Simulation summary

r2SCAN gives Sc6SnP2Se3 (space group C2/m, #12) a 3p orbital population per P atom (occupied states) of 4.1, a mean energy of the filled phosphorus 3p states measured from the Fermi level of -3.53 eV, a 4p orbital population per Se atom (occupied states) of 4.8 and a mean energy of the filled selenium 4p states measured from the Fermi level of -4.64 eV.